Simulation summary

chabazite-type SiO2 with 4 bridging CF2 groups by PBE perturbation theory for the electronic part and Born charges, with r2SCAN-D4 force constants → static permittivity 3.17
SiO2 (ATO framework) with 6 NH linkages by PBE perturbation theory for the electronic part and Born charges, with r2SCAN-D4 force constants → static permittivity 3.85
Be-ZIF with H at the 2-position and Cl at the 4- and 5-positions of the linker by PBE perturbation theory with r2SCAN-D4 force constants → static permittivity 2.52